MnCoAl4O8 in F-43m by DFT (PBEsol) (remark: not the ground state) => wavenumber of the lowest-lying optical phonon at the Brillouin zone centre (negative if imaginary) 194.2 cm⁻¹
CI2Se4 in Pna2_1, using the CBr2Se4 cell parameters by DD-r2SCANH => computed bandgap energy 2.1 eV
AgAu5Sn4Sb4 in P-1, under 2 GPa by SOGGA => density of states within about 0.4 eV of the Fermi energy 0.378 states/eV per atom
FeNi2Te4 in C2/m, +1% biaxial strain in the (100) plane by DFT (PBEsol) => average volume per atom 19 Å^3/atom
Ga2B2P3Sb in R3m by v2-sregTM => hole effective mass (harmonic mean over directions) 0.244 mₑ
Mo2Cr3 in I4/mmm by DFT (PBEsol) => E_form 0.1 eV atom⁻¹
Ba2FeF6 in I4/mmm, without spin polarization by r2SCAN meta-GGA => energy relative to the ferromagnetically initialized state 1563 meV per Fe atom
MgHg2ZnTe4 in P-4m2, -0.5% uniaxial strain along [001] by HSE06 hybrid DFT => computed lowest direct bandgap 1.136 eV, hole effective mass (harmonic mean over directions) 0.191 mₑ, total energy per atom referenced to zero strain 0.073 meV atom⁻¹, uniaxial stress (+ tensile, − compressive) -0.140 GPa
Fe4O5 in Cmcm by DFT (PBEsol) (remark: not the ground state) => density of states within about 0.4 eV of the Fermi energy 0.748 states/eV per atom, spin polarisation of the electronic states near the Fermi level -65.24 %, largest on-site spin moment 3.622 μ_B
GaAl5P4As2 in Cm, +1% equibiaxial strain in (001) by DFT (PBEsol) => average volume per atom 21 Å^3/atom
Ca2Cu3Ga in R-3m by HSE06 hybrid DFT (remark: without LO-TO splitting) => highest optical phonon frequency at Γ 212 cm⁻¹
TiPt2S3Se3 in P3m1 by PBEsol+DMFT => maximum long-time d-shell magnetic moment in the paramagnetic phase 0.037 μ_B, largest unscreened (instantaneous) d-shell local moment 1.465 μ_B, quasiparticle mass enhancement factor m*/m_b 1.096